First-principles data

Formula  Case  Functional  Remark  Result
an O vacancy near the interface of SiO2 on Si0.5Ge0.5(001) strained to Si  4.5 Å into the amorphous SiO2 from interface 2, at a site bonded to 2 Si  r²SCAN  one site in one model; one charge is only metastable; not converged with the cell's size; the same calculation in HSE06 missed its lab check  transition level above valence band of Si0.5Ge0.5 (+2/+1) -0.70 eV; transition level above valence band of Si0.5Ge0.5 (+2/0) -1.62 eV
H interstitial near the interface of coherent Si0.5Ge0.5 on Si(001)  4.1 Å into the Si from interface 1, bonded to 2 Si at charge +1, bonded to 1 Si at charge -1  TASK  one site in one model; the same calculation in HSE06 missed its lab check  transition level above valence band of Si0.5Ge0.5 (+1/-1) 0.17 eV
H interstitial near the interface between HfO2/SiO2 and Si0.5Ge0.5(001) strained to Si  3.0 Å into the amorphous SiO2 from interface 2, the first interface of SiO2 with HfO2, bonded to 1 O at charge +1, bonded to 1 Si at charge -1  r²SCAN  one site in one model; one charge is only metastable; a lower state of another sort isn't counted; the same calculation in HSE06 missed its lab check  transition level above valence band of Si0.5Ge0.5 (+1/-1) -0.62 eV